Calculated properties

Q: What does r2SCAN+rVV10 give for La2SnBi intermetallic (Cmcm)?
A: The states at Fermi level with spin-orbit coupling is 0.50 per eV per atom.

Task: estimate the r2SCAN result for silver manganese tantalum sulfide (Ag2Mn2TaS6) (C2/m).
Answer: states at Fermi level with spin-orbit coupling 0.24 per eV per atom

Task: estimate the r2SCAN result for TaAuZn intermetallic (P4/nmm).
Answer: states at Fermi level with spin-orbit coupling 0.36 per eV per atom

Task: estimate the r2SCAN result for CsNaAu intermetallic (I4/mmm).
Answer: states at Fermi level with spin-orbit coupling 0.38 per eV per atom

Task: estimate the r2SCAN+rVV10 result for Ag5SbTe6 (C2/m).
Answer: states at Fermi level with spin-orbit coupling 0.50 per eV per atom

Task: estimate the r2SCAN result for HfTiAg2 (P4mm).
Answer: states at Fermi level with spin-orbit coupling 0.57 per eV per atom

Q: What does r2SCAN give for lanthanum iridium platinum carbide (La2IrPtC) (P4/mmm)?
A: The states at Fermi level with spin-orbit coupling is 0.40 per eV per atom and the cohesive energy with spin-orbit coupling is 6.12 eV/atom.

Task: estimate the r2SCAN+U result for potassium iron osmium oxide (K3FeOs2O9) (P-3m1).
Answer: states at Fermi level with spin-orbit coupling 0.30 per eV per atom